Formula; Space group; System; Functional; Remark; Result; observed
orthorhombic titanium zinc silicide Ti2ZnSi; Pmmm, no. 47; (110) face, 8.9 Å film; GGA-PBEsol; -; electron work function 4.58 eV; -
tetragonal C1 Ge3; P-4m2, no. 115; -; r²SCAN; -; V/N 16.9 Å^3/atom; -
trigonal C1 N2 Ti2 V1; P3m1, no. 156; -; r²SCAN; -; electronic density of states near the Fermi level (within about 0.2 eV) 0.427 states/eV per atom; -
hcp Ag; P6_3/mmc, no. 194; (0001) face, 7.1 Å film; SCC-DFTB (tight binding); -; surface energy σ 1.11 J m⁻²; Ag (Fm-3m): mean surface energy 1.14 J/m²
monoclinic titanium tin sulfide TiSnS4; P2/m, no. 10; atomically thin sheet, 1 layer; MACE-MPA-0 (machine-learned potential); doubtful: it includes the strain energy of another functional's geometry; formation energy from the elements -0.76 eV per atom; -
cubic ordered Na0.75Li1.25O; P-43m, no. 215; -; GGA-PBEsol; -; conduction-band effective mass 0.49 m0; -
Sb; -; (0001) thin film, about 11 Å thick, with Bi for the outermost Sb; GGA-PBEsol; -; "average nearest-neighbor distance 2.950 Å; distance between the outermost atomic planes 9.014 Å; substituent–host NN distance in the slab 2.969 Å"; -
CoPt3Cu2; P3m1; -; optB88-vdW; -; "electronic density of states near the Fermi level (within about 0.4 eV) 0.800 states/eV per atom; degree of spin polarisation around E_F -34.93 %; maximum site-projected spin moment 1.774 μB"; -